Relaxed structures from a DFT study of interstitial H at the 90° Shockley partial in C (Fd-3m)

They can include metastable forms and reference structures, such as a clean host or a free molecule. Learned potentials proposed many of the starting structures, and made any amorphous part.

The defect in the dipole's cell (C576H, charge -1), relaxed in r2SCAN:
577
Lattice="12.3639 -12.4029 0.0097 13.8274 12.4029 -0.0127 0 0 10.0687" pbc="T T T"
C 12.94 -10.568 0.012
C 14.347 -10.037 0.015
C 14.286 -8.492 0.011
C 11.382 -7.983 0.006
C 15.707 -7.961 0.008
C 6.925 -6.476 0.013
C 11.352 -6.433 0.007
C 15.691 -6.435 0.007
C 8.403 -5.927 0.003
C 12.806 -5.921 0.007
C 12.821 -4.378 0.007
C 17.144 -4.412 0.007
C 5.403 -3.855 0.004
C 14.283 -3.874 0.006
C 18.59 -3.925 0.018
C 9.899 -3.842 0.005
C 18.619 -2.399 0.028
C 22.821 -2.408 0.002
C 9.959 -2.288 0.007
C 14.348 -2.332 0.004
C 2.362 -1.817 0.015
C 11.475 -1.789 0.006
C 2.2 -0.249 0.031
C 11.625 -0.244 0.017
C 0.714 0.264 0.014
C 4.983 0.315 0.046
C 13.108 0.259 0.003
C 13.245 1.806 0.005
C 22.474 1.803 -0.005
C 4.838 1.891 0.006
C 8.997 1.931 0.018
C 19.169 2.186 0.047
C 14.73 2.311 0.001
C 10.428 2.379 0.007
C 19.262 3.785 0.032
C 10.484 3.905 0.005
C 14.809 3.857 0.003
C 20.775 4.332 0.013
C 11.93 4.398 0.003
C 16.295 4.359 0.004
C 11.953 5.931 0.003
C 16.317 5.917 0.002
C 7.639 5.95 -0.002
C 9.079 6.442 0.011
C 13.399 6.442 0.001
C 17.79 6.435 0.005
C 9.074 7.953 0.024
C 13.382 7.984 -0.001
C 17.769 8.003 -0.002
C 10.499 8.472 -0.001
C 14.821 8.505 -0.002
C 14.758 10.052 -0.003
C 11.854 10.549 -0.01
C 20.064 -1.927 0.115
C 8.774 0.447 0.174
C 20.368 -0.441 0.412
C 7.274 0.457 0.842
C 21.881 -0.414 1.094
C 6.948 1.944 1.139
C 7.663 -3.818 1.234
C 7.674 -2.236 1.203
C 9.262 -1.741 1.249
C 18.03 -0.38 1.237
C 15.279 0.237 1.242
C 24.751 0.249 1.246
C 21.871 2.348 1.241
C 8.327 2.476 1.249
C 5.485 4.46 1.231
C 10.786 -10.583 1.266
C 12.198 -10.05 1.271
C 12.122 -8.501 1.269
C 16.43 -8.47 1.261
C 9.189 -7.985 1.267
C 13.554 -7.981 1.269
C 9.158 -6.43 1.264
C 13.53 -6.439 1.267
C 17.843 -6.438 1.255
C 6.183 -5.951 1.269
C 19.285 -5.953 1.265
C 10.618 -5.911 1.267
C 14.972 -5.927 1.266
C 19.289 -4.453 1.277
C 6.171 -4.356 1.259
C 10.627 -4.359 1.266
C 14.988 -4.396 1.265
C 20.719 -3.96 1.313
C 12.106 -3.856 1.267
C 16.434 -3.902 1.264
C 20.711 -2.461 1.35
C 16.484 -2.375 1.262
C 3.131 -2.325 1.274
C 12.17 -2.312 1.268
C 17.918 -1.905 1.269
C 22.108 -1.923 1.26
C 4.591 -1.765 1.283
C 13.656 -1.808 1.263
C 13.789 -0.264 1.257
C 4.439 -0.202 1.343
C 9.514 -0.19 1.312
C 2.896 0.29 1.304
C 10.97 0.283 1.283
C 19.549 1.559 1.345
C 11.098 1.833 1.269
C 15.429 1.782 1.256
H 20.764 1.813 1.291
C 2.721 1.854 1.268
C 12.559 2.33 1.266
C 16.943 2.271 1.26
C 4.107 2.403 1.259
C 17.018 3.828 1.261
C 21.583 3.836 1.254
C 12.632 3.873 1.263
C 8.347 3.962 1.258
C 18.525 4.325 1.275
C 9.784 4.429 1.263
C 14.097 4.379 1.261
C 9.799 5.941 1.268
C 14.123 5.925 1.26
C 18.533 5.912 1.264
C 11.235 6.445 1.262
C 15.585 6.438 1.26
C 11.222 7.973 1.261
C 15.565 7.992 1.258
C 12.648 8.496 1.257
C 17.021 8.523 1.258
C 12.59 10.037 1.251
C 14.004 10.567 1.254
C 13.86 12.138 1.253
C 19.431 0.112 1.457
C 7.371 -0.16 2.316
C 22.505 0.222 2.436
C 6.208 2.47 2.435
C 12.942 -10.568 2.532
C 14.348 -10.035 2.534
C 9.937 -8.516 2.531
C 14.286 -8.494 2.528
C 11.379 -7.988 2.53
C 15.706 -7.968 2.525
C 6.924 -6.479 2.523
C 11.351 -6.436 2.526
C 15.69 -6.443 2.524
C 8.401 -5.925 2.519
C 12.805 -5.923 2.526
C 17.124 -5.939 2.519
C 12.821 -4.38 2.525
C 17.134 -4.431 2.524
C 8.398 -4.342 2.511
C 18.571 -3.964 2.529
C 14.282 -3.875 2.524
C 5.434 -3.826 2.523
C 9.894 -3.835 2.525
C 18.581 -2.483 2.538
C 22.821 -2.393 2.523
C 9.943 -2.278 2.531
C 14.346 -2.334 2.522
C 5.391 -2.225 2.514
C 2.354 -1.819 2.528
C 11.468 -1.786 2.532
C 15.803 -1.842 2.519
C 7.02 -1.701 2.45
C 15.922 -0.292 2.51
C 24.043 -0.287 2.479
C 2.194 -0.248 2.538
C 11.618 -0.243 2.547
C 17.366 0.17 2.483
C 0.718 0.264 2.521
C 13.111 0.26 2.532
C 13.247 1.806 2.525
C 22.434 1.797 2.493
C 4.813 1.941 2.525
C 8.965 1.879 2.517
C 14.732 2.31 2.522
C 23.862 2.326 2.535
C 10.413 2.356 2.525
C 19.253 3.784 2.538
C 10.476 3.894 2.522
C 14.81 3.858 2.52
C 6.205 3.967 2.472
C 20.773 4.324 2.512
C 11.926 4.392 2.521
C 16.297 4.36 2.52
C 7.633 4.457 2.509
C 11.95 5.927 2.52
C 16.319 5.921 2.518
C 7.639 5.957 2.52
C 9.081 6.443 2.53
C 13.397 6.44 2.518
C 17.797 6.441 2.519
C 9.076 7.949 2.544
C 13.38 7.982 2.515
C 17.779 8.019 2.515
C 10.497 8.477 2.523
C 14.819 8.503 2.515
C 14.754 10.049 2.512
C 11.85 10.553 2.505
C 19.962 -1.943 2.646
C 8.822 0.317 2.553
C 17.598 1.737 2.568
C 19.139 2.193 2.584
C 5.033 0.444 2.698
C 19.616 -0.464 2.942
C 6.522 0.452 3.376
C 18.126 -0.457 3.618
C 21.942 -0.302 3.728
C 6.852 1.933 3.67
C 10.78 -10.583 3.791
C 12.197 -10.053 3.796
C 12.121 -8.504 3.789
C 16.429 -8.464 3.788
C 9.17 -8.009 3.784
C 13.553 -7.982 3.788
C 9.142 -6.445 3.781
C 13.53 -6.441 3.786
C 17.846 -6.438 3.775
C 6.182 -5.951 3.782
C 10.611 -5.921 3.783
C 14.971 -5.928 3.784
C 19.286 -5.947 3.788
C 6.171 -4.359 3.778
C 10.622 -4.365 3.783
C 14.988 -4.398 3.783
C 19.291 -4.444 3.797
C 20.724 -3.952 3.818
C 12.105 -3.86 3.784
C 16.432 -3.906 3.782
C 7.658 -3.819 3.769
C 16.481 -2.383 3.782
C 20.711 -2.445 3.849
C 3.121 -2.334 3.781
C 12.172 -2.315 3.785
C 7.666 -2.233 3.751
C 17.912 -1.937 3.772
C 22.087 -1.882 3.773
C 4.559 -1.766 3.778
C 13.658 -1.809 3.782
C 9.223 -1.742 3.809
C 13.791 -0.264 3.786
C 4.29 -0.195 3.84
C 15.27 0.238 3.775
C 2.846 0.284 3.806
C 10.92 0.289 3.819
C 24.743 0.25 3.753
C 20.114 1.716 3.836
C 11.088 1.833 3.789
C 15.416 1.786 3.791
C 2.717 1.858 3.787
C 12.557 2.328 3.783
C 16.916 2.279 3.794
C 21.593 2.296 3.765
C 4.107 2.418 3.786
C 8.291 2.396 3.759
C 17.013 3.835 3.783
C 21.531 3.842 3.773
C 8.33 3.925 3.767
C 12.631 3.873 3.78
C 18.523 4.334 3.786
C 9.774 4.411 3.779
C 14.097 4.378 3.779
C 5.488 4.456 3.752
C 9.793 5.932 3.784
C 14.122 5.924 3.777
C 18.531 5.915 3.779
C 11.233 6.438 3.778
C 15.584 6.437 3.776
C 11.222 7.966 3.775
C 15.564 7.989 3.773
C 12.647 8.495 3.773
C 17.017 8.518 3.773
C 12.59 10.039 3.767
C 14.006 10.568 3.769
C 13.864 12.137 3.76
C 9.367 -0.195 3.858
C 20.483 0.182 3.972
C 6.43 -0.18 4.83
C 9.918 -8.523 5.045
C 14.286 -8.492 5.047
C 11.37 -7.992 5.046
C 15.707 -7.96 5.044
C 6.921 -6.471 5.044
C 11.344 -6.44 5.043
C 15.692 -6.434 5.042
C 8.396 -5.931 5.036
C 12.802 -5.924 5.044
C 17.132 -5.928 5.036
C 8.401 -4.353 5.027
C 12.82 -4.38 5.043
C 17.146 -4.41 5.042
C 5.403 -3.855 5.037
C 14.284 -3.873 5.042
C 9.897 -3.844 5.04
C 22.821 -2.412 5.031
C 5.344 -2.297 5.027
C 9.958 -2.289 5.043
C 14.35 -2.331 5.041
C 2.362 -1.817 5.05
C 11.474 -1.79 5.042
C 15.82 -1.836 5.034
C 6.797 -1.727 4.962
C 15.983 -0.293 5.005
C 24.086 -0.282 5.01
C 17.537 0.188 4.965
C 22.635 0.198 4.973
C 0.713 0.264 5.05
C 13.106 0.259 5.04
C 17.679 1.734 5.014
C 13.242 1.806 5.044
C 22.372 1.766 5.029
C 4.839 1.891 5.041
C 14.726 2.311 5.042
C 23.819 2.331 5.035
C 10.427 2.379 5.041
C 6.211 2.45 4.967
C 19.266 3.805 5.047
C 10.483 3.905 5.04
C 14.809 3.858 5.04
C 6.201 3.957 5.001
C 20.759 4.343 5.035
C 7.633 4.446 5.024
C 11.929 4.398 5.038
C 16.297 4.362 5.039
C 7.639 5.95 5.032
C 11.953 5.931 5.037
C 16.317 5.918 5.037
C 9.079 6.442 5.045
C 13.398 6.443 5.035
C 17.79 6.435 5.037
C 13.381 7.984 5.033
C 17.769 8.003 5.032
C 10.499 8.47 5.03
C 14.821 8.505 5.033
C 14.757 10.052 5.032
C 11.853 10.548 5.022
C 12.94 -10.567 5.052
C 14.348 -10.037 5.053
C 18.593 -3.924 5.054
C 18.627 -2.396 5.062
C 20.07 -1.93 5.148
C 2.2 -0.249 5.067
C 11.623 -0.244 5.053
C 4.984 0.315 5.08
C 8.996 1.931 5.052
C 19.254 2.224 5.064
C 9.074 7.952 5.057
C 8.774 0.448 5.208
C 20.397 -0.45 5.438
C 7.274 0.457 5.877
C 21.893 -0.438 6.12
C 7.673 -2.236 6.238
C 6.948 1.944 6.173
C 10.756 -10.584 6.301
C 12.186 -10.051 6.305
C 12.116 -8.504 6.303
C 16.431 -8.469 6.295
C 9.153 -8.028 6.302
C 13.552 -7.981 6.303
C 9.132 -6.452 6.299
C 13.53 -6.439 6.301
C 17.845 -6.438 6.289
C 19.286 -5.953 6.3
C 6.181 -5.946 6.304
C 10.606 -5.927 6.301
C 14.974 -5.924 6.3
C 19.291 -4.454 6.311
C 6.17 -4.354 6.293
C 10.619 -4.367 6.301
C 14.993 -4.391 6.299
C 20.72 -3.962 6.347
C 12.102 -3.861 6.302
C 16.443 -3.893 6.299
C 7.662 -3.818 6.268
C 16.501 -2.357 6.296
C 3.131 -2.325 6.309
C 12.168 -2.314 6.303
C 17.951 -1.881 6.304
C 22.113 -1.935 6.293
C 4.591 -1.765 6.317
C 13.657 -1.809 6.298
C 9.261 -1.741 6.284
C 13.79 -0.264 6.291
C 18.091 -0.321 6.268
C 9.513 -0.19 6.346
C 15.286 0.238 6.276
C 24.74 0.248 6.28
C 2.897 0.29 6.338
C 10.968 0.283 6.318
C 11.095 1.833 6.304
C 15.436 1.782 6.291
C 2.724 1.855 6.302
C 21.542 2.221 6.301
C 12.556 2.33 6.301
C 16.969 2.271 6.292
C 4.109 2.403 6.293
C 8.327 2.476 6.283
C 17.028 3.83 6.296
C 21.496 3.815 6.294
C 12.631 3.874 6.298
C 8.347 3.962 6.293
C 18.529 4.33 6.309
C 9.784 4.429 6.297
C 14.097 4.38 6.296
C 5.486 4.46 6.265
C 9.799 5.941 6.302
C 14.123 5.926 6.295
C 18.534 5.915 6.299
C 11.235 6.445 6.296
C 15.585 6.439 6.294
C 11.222 7.973 6.295
C 15.565 7.992 6.292
C 12.647 8.496 6.291
C 17.022 8.522 6.292
C 12.588 10.037 6.285
C 14.002 10.568 6.288
C 13.856 12.139 6.287
C 20.715 -2.465 6.384
C 4.44 -0.202 6.377
C 19.896 1.695 6.37
C 19.546 0.159 6.502
C 7.371 -0.16 7.351
C 8.396 -4.343 7.545
C 5.391 -2.225 7.549
C 7.02 -1.701 7.485
C 15.936 -0.287 7.537
C 24.038 -0.288 7.516
C 17.395 0.184 7.509
C 22.49 0.205 7.479
C 22.343 1.766 7.538
C 23.812 2.323 7.541
C 6.209 2.47 7.47
C 6.205 3.967 7.507
C 7.634 4.457 7.543
C 17.779 8.019 7.55
C 14.819 8.503 7.549
C 14.753 10.05 7.547
C 11.849 10.552 7.541
C 12.943 -10.567 7.56
C 14.35 -10.035 7.564
C 9.915 -8.527 7.558
C 14.287 -8.493 7.56
C 11.37 -7.994 7.559
C 15.707 -7.967 7.558
C 6.921 -6.472 7.562
C 11.344 -6.441 7.559
C 15.691 -6.441 7.557
C 8.395 -5.927 7.555
C 12.803 -5.925 7.559
C 17.126 -5.937 7.552
C 12.82 -4.381 7.558
C 17.137 -4.427 7.557
C 18.576 -3.96 7.562
C 14.284 -3.874 7.557
C 5.434 -3.825 7.558
C 9.891 -3.837 7.559
C 18.592 -2.476 7.572
C 22.822 -2.396 7.562
C 9.941 -2.279 7.564
C 14.349 -2.332 7.555
C 2.353 -1.819 7.562
C 11.467 -1.786 7.566
C 15.812 -1.836 7.551
C 2.193 -0.248 7.571
C 11.617 -0.243 7.58
C 0.717 0.264 7.554
C 8.821 0.317 7.587
C 13.111 0.26 7.564
C 17.643 1.733 7.573
C 13.246 1.806 7.556
C 4.814 1.941 7.559
C 8.965 1.88 7.551
C 19.252 2.228 7.625
C 14.733 2.31 7.551
C 10.412 2.356 7.559
C 19.263 3.804 7.591
C 10.475 3.894 7.556
C 14.812 3.858 7.552
C 20.76 4.341 7.561
C 11.926 4.392 7.555
C 16.301 4.361 7.554
C 11.95 5.927 7.554
C 16.32 5.921 7.552
C 7.64 5.957 7.555
C 9.081 6.442 7.565
C 13.397 6.441 7.553
C 17.797 6.441 7.555
C 9.077 7.948 7.579
C 13.38 7.983 7.55
C 10.498 8.475 7.559
C 19.972 -1.94 7.683
C 5.033 0.444 7.732
C 19.645 -0.454 7.98
C 6.522 0.452 8.41
C 18.131 -0.452 8.65
C 6.852 1.933 8.705
C 10.784 -10.582 8.802
C 12.199 -10.052 8.809
C 12.122 -8.503 8.816
C 16.429 -8.464 8.822
C 9.172 -8.007 8.818
C 13.554 -7.981 8.818
C 9.143 -6.444 8.814
C 13.53 -6.44 8.817
C 17.846 -6.438 8.809
C 6.182 -5.95 8.822
C 10.612 -5.921 8.816
C 14.972 -5.928 8.816
C 19.286 -5.946 8.822
C 6.171 -4.358 8.814
C 10.623 -4.365 8.816
C 14.989 -4.397 8.816
C 19.291 -4.444 8.831
C 12.105 -3.86 8.816
C 16.434 -3.905 8.814
C 7.659 -3.819 8.803
C 16.483 -2.381 8.813
C 3.121 -2.334 8.815
C 12.172 -2.315 8.818
C 7.666 -2.233 8.785
C 17.917 -1.934 8.802
C 22.088 -1.882 8.817
C 4.559 -1.766 8.813
C 13.658 -1.809 8.814
C 9.223 -1.741 8.843
C 13.792 -0.263 8.815
C 21.943 -0.303 8.781
C 15.273 0.238 8.801
C 24.742 0.249 8.786
C 2.846 0.284 8.839
C 11.088 1.833 8.822
C 15.42 1.786 8.807
C 2.717 1.858 8.818
C 12.557 2.328 8.815
C 16.926 2.277 8.805
C 21.603 2.297 8.839
C 4.107 2.418 8.819
C 8.291 2.396 8.793
C 17.017 3.833 8.815
C 21.534 3.844 8.818
C 8.33 3.925 8.802
C 12.631 3.873 8.814
C 18.525 4.333 8.834
C 9.774 4.411 8.813
C 14.098 4.378 8.812
C 5.488 4.456 8.786
C 9.793 5.932 8.819
C 14.123 5.924 8.811
C 18.532 5.915 8.819
C 11.233 6.439 8.813
C 15.584 6.437 8.811
C 11.222 7.966 8.812
C 15.564 7.989 8.808
C 12.647 8.495 8.808
C 17.017 8.518 8.807
C 12.59 10.039 8.803
C 14.006 10.568 8.803
C 13.863 12.137 8.793
C 20.724 -3.951 8.854
C 20.712 -2.445 8.889
C 4.29 -0.195 8.874
C 9.367 -0.195 8.892
C 10.92 0.289 8.852
C 20.127 1.717 8.918
C 20.489 0.183 9.031
C 6.43 -0.18 9.864
C 10.052 -10.065 10.049
C 6.797 -1.727 9.997
C 15.974 -0.297 10.034
C 24.089 -0.283 10.049
C 17.51 0.175 9.998
C 22.646 0.212 10.02
C 17.645 1.732 10.027
C 6.21 2.45 10.002
C 6.2 3.957 10.035
C 9.944 -8.509 10.071
C 17.131 -5.929 10.07
C 8.403 -4.351 10.061
C 5.344 -2.297 10.062
C 15.814 -1.841 10.066
C 7.632 4.447 10.058
